1. triclinic C4H14N16O2 in No. 2: r2SCAN+rVV10 computed E_gap 3.6 eV
2. monoclinic C12H12N4 in No. 14: r2SCAN+rVV10 single-crystal elastic constant C11 29.3 GPa, single-crystal elastic constant C12 7.5 GPa, single-crystal elastic constant C13 5.6 GPa, single-crystal elastic constant C22 18.6 GPa, single-crystal elastic constant C23 12.9 GPa, single-crystal elastic constant C33 21.4 GPa
3. tetragonal Rb2NaEuF6 in No. 87, Mössbauer signal from 151Eu nuclei: r²SCAN Eu Mössbauer isomer shift with respect to EuF3 2.6 mm/s
4. orthorhombic HfRh in No. 71: r²SCAN mean Bader effective charge QB of Hf 1.65 e, mean Bader effective charge QB of Rh -1.65 e